Calculated properties

compound	symmetry	system	method	net magnetic moment [μB/atom]
Ba2NaO6Ru(110) surface	Fm-3m	11.6 Å slab	HSE06 hybrid DFT	0.10
BaVNiAsP	C2221	-	SOGGA	0.20
GdSi(010) surface	Pnma	5.8 Å slab	GGA-PBEsol	3.68
Cu5Ni(10-10) surface	P-3m1	8.7 Å slab	r2SCAN meta-GGA	0.08